Calculated properties

With HISS, we obtain for a Si dangling bond (backed by two Si and one O) with added F near the interface of SiO2 on Si0.75Ge0.25(001) strained to Si (depth in Si₀.₇₅Ge₀.₂₅ = 0.8 Å, relative to interface 2) (remark: one site in one model; the site was built around H, so may be tight; a lower structure may be missing; not checked against measurements) a passivation energy ΔE_pass w.r.t. molecular F₂ at EF − E_VBM = Eg/2 in Si₀.₇₅Ge₀.₂₅ (< 0 if exothermic) of -5.09 eV and a reaction energy of passivation by HF with 1/2 H₂ released (negative if exothermic), EF at mid-gap of Si₀.₇₅Ge₀.₂₅ of -2.05 eV. With HSE06 ΔSCF on r2SCAN geometries, we obtain for the hydrogen–oxygen complex (Hᵢ–O_N) in hexagonal BN (at the measured lattice, charge 0, atom: B with 1 H at 1.19 Å, 2 N at 1.49 Å and 1 O at 1.72 Å, 1.2 Å from the defect) (remark: such values missed their lab check, which had only other elements) a B 1s core-level shift (CLS) referenced to the ideal bulk crystal of -0.33 eV.